First-principles data

## ScBiO3 (scandium bismuth oxide) in Cc, no. 9
r²SCAN results
CBM effective mass: 0.51 m₀

## BeO2 (beryllium oxide) in Pa-3, no. 205
MACE-MPA-0 (machine-learned potential) results
volume per atom: 7.2 A^3/atom